First-principles data

## free-standing MoSi2N4 monolayer with an Cl adatom
hybrid DFT (HSE06) results
remark: such sites, shapes and spins missed their lab check
total spin magnetization for charge state +1: 0.0 Bohr magnetons
shortest Cl–Si interatomic distance at charge +1: 2.03 angstrom
Cl atom height h relative to the outer atomic plane of the sheet at charge +1: 2.59 angstrom
q_Bader(Cl), charge state +1: -0.76 e
total spin magnetization for charge state 0: 1 Bohr magnetons
shortest Cl–Si interatomic distance at charge 0: 2.05 angstrom

## V_O with 2 added H near the a-Al2O3/a-InGaZnO4 interface, 2.5 Å from interface 2 on the amorphous InGaZnO4 side
hybrid DFT (HSE06) results
remark: one site in one model
net spin magnetic moment in charge state +2: 0.00 Bohr magnetons

## V_O with added N near the a-Al2O3/a-InGa3Zn2O8 interface, 2.6 Å from interface 1 on the amorphous InGa3Zn2O8 side
hybrid DFT (HSE06) results
remark: one site in one model
net spin magnetic moment in charge state -1: 0.00 Bohr magnetons
shortest interatomic distance from the N atom to a bonded neighbour, Ga, charge state -1: 1.872 angstrom
IAO charge of the N atom, charge state -1: -1.23 e

## N dangling bond bonded to two Si, close to the interface of Si4O5N2 on (001) Si, 4.5 Å from interface 2 on the amorphous Si4O5N2 side
hybrid DFT (HSE06) results
remark: one site in one model
net spin magnetic moment in charge state 0: 1 Bohr magnetons
shortest interatomic distance from the N atom to a bonded neighbour, Si, charge state 0: 1.73 angstrom
IAO charge of the N atom, charge state 0: -0.78 e
largest Hirshfeld-projected spin on any one atom, an N atom, charge state 0: 0.76 Bohr magnetons

## near-interface Si dangling-bond defect (three O neighbors) in the polar-face SiO2/4H-SiC stack after substitution of P for the undercoordinated atom, depth 4.6 Å in a-SiO2 from interface 1, on Si-face 4H-SiC (0001)
hybrid DFT (HSE06) results
remark: one site in one model
net spin magnetic moment in charge state 0: 0.00 Bohr magnetons
shortest interatomic distance from the P atom to a bonded neighbour, O, charge state 0: 1.603 angstrom
IAO charge of the P atom, charge state 0: 1.30 e

## a Si dangling bond (backed by two Si and one Ge) near the interface of SiO2 on Si0.75Ge0.25(110) strained to Si, 0.9 Å into the Si0.75Ge0.25 from interface 2
hybrid DFT (HSE06) results
remark: one site in one model
net spin magnetic moment in charge state 0: 1 Bohr magnetons
nearest-neighbour distance of the Si atom (Si–Si), q = 0: 2.324 angstrom
IAO charge of the Si atom, charge state 0: -0.10 e
largest Hirshfeld-projected spin on any one atom, an Si atom, charge state 0: 0.54 Bohr magnetons

## a Si dangling bond (backed by two Si and one O) near the interface of HfO2/SiO2 on Si(001) (model 2), 0.6 Å into the Si from interface 1, the upper (001) face of Si against SiO2
hybrid DFT (HSE06) results
remark: one site in one model
net spin magnetic moment in charge state 0: 1 Bohr magnetons
shortest interatomic distance from the Si atom to a bonded neighbour, O, charge state 0: 1.653 angstrom
IAO charge of the Si atom, charge state 0: 0.52 e
largest Hirshfeld-projected spin on any one atom, an Si atom, charge state 0: 0.59 Bohr magnetons

## a Si dangling bond (backed by three Si) near the interface of Al2O3/SiO2 on Si(001), 0.5 Å into the Si from interface 1, the upper (001) face of Si against SiO2
hybrid DFT (HSE06) results
remark: one site in one model
net spin magnetic moment in charge state 0: 1 Bohr magnetons
nearest-neighbour distance of the Si atom (Si–Si), q = 0: 2.354 angstrom
IAO charge of the Si atom, charge state 0: -0.04 e
largest Hirshfeld-projected spin on any one atom, an Si atom, charge state 0: 0.60 Bohr magnetons

## vanadium on B's site in free-standing monolayer h-BN
hybrid DFT (HSE06) results
remark: such sites, shapes and spins missed their lab check
total spin magnetization for charge state -1: 3 Bohr magnetons
shortest V–N interatomic distance at charge -1: 1.92 angstrom
q_Bader(V), charge state -1: 1.19 e

## Sn substituting for Bi in free-standing monolayer BiOCl
hybrid DFT (HSE06) results
remark: such sites, shapes and spins missed their lab check
total spin magnetization for charge state +1: 0.0 Bohr magnetons
shortest Sn–O interatomic distance at charge +1: 2.10 angstrom
q_Bader(Sn), charge state +1: 2.42 e
total spin magnetization for charge state 0: 1 Bohr magnetons
shortest Sn–O interatomic distance at charge 0: 2.16 angstrom
q_Bader(Sn), charge state 0: 1.94 e

## an O vacancy near the interface of amorphous HfO2 on amorphous InGaZn4O7, 6.7 Å into the amorphous InGaZn4O7 from interface 1, at a site bonded to 2 Ga + 1 Zn
hybrid DFT (HSE06) results
remark: one site in one model
net spin magnetic moment in charge state 0: 0.00 Bohr magnetons
shortest Ga-Ga distance across the vacancy in charge state 0: 2.45 angstrom

## O2 on S's site in free-standing monolayer GaS
hybrid DFT (HSE06) results
remark: such sites, shapes and spins missed their lab check
total spin magnetization for charge state 0: 0.0 Bohr magnetons
total spin magnetization for charge state -1: 1 Bohr magnetons
total spin magnetization for charge state -2: 0.0 Bohr magnetons